Computed values

[r2SCAN+rVV10] low-cristobalite SiO₂(101) (single-silanol coverage: 4.9 nm⁻²), band of the O-H stretch of weakly hydrogen-bonded OH bonded to Si (the higher in wavenumber of 2 such; 2 modes per cell) at the reacting site before the step O-SiMe3* + HfCl4 → O-HfCl3* + SiMe3Cl (earlier: SiMe3(NMe2) binds at O-H and loses NMe2 as HNMe2), 1.6 nm² cell: average length of the stretching bonds = 0.965 angstrom, longitudinal interatomic force constant (Cartesian IFC) of the bond = 48.6 eV/Å², hydrogen-bonding distance r(H···O) = 2.42 angstrom